{"compound": "BiKS2", "space_group": "P-3m1", "method": "r²SCAN", "optical transition energy (median) [eV]": 4.271}
{"compound": "ordered Al0.5In0.5Ni", "space_group": "P63/mmc", "method": "r²SCAN", "electrical resistivity at 300 K [μΩ·cm]": 6.2}